* Cd2Be3Se5 in No. 119: DFT-HSE06 atomic volume 21.3 A^3/atom
* Ag4Zn2TiGeSe8 in No. 5: DFT-r2SCAN cell length a 8.472 Å, unit cell dimension b 11.10 Å, c lattice constant 8.480 Å, ρ 5.476 g/cm3, mean distance to the closest neighbouring atom 2.462 Å, conventional unit cell angle β 90.06 °
* double perovskite LiLa2NbO6: DFT-r2SCAN (remark: doubtful) hole effective mass m_h* harmonically averaged over directions 2.428 mₑ
* LaIrCoO6 in No. 149, under 2 GPa: DFT-PBEsol cell length a 5.032 Å, c lattice constant 5.078 Å, ρ 7.249 g/cm3, mean distance to the closest neighbouring atom 1.930 Å, d_min(Ir–first shell) 1.940 Å, longest Ir bond length in the first coordination shell 1.940 Å